First-principles data

Compound; Symmetry; Case; Functional; Remark; Near-Fermi-level density of states (DOS, window half-width ≈ 0.4 eV) [states/eV per atom]
Hf2Zr2CN3; R-3m; tin on the zirconium site (SnZr), 1 in 8; r2SCAN meta-GGA; -; 0.269
Mo2Ta2S7Se; P3m1; chlorine on the sulfur site (ClS) (site 7 of 7), 1 in 21; r2SCAN meta-GGA; doubtful; 0.290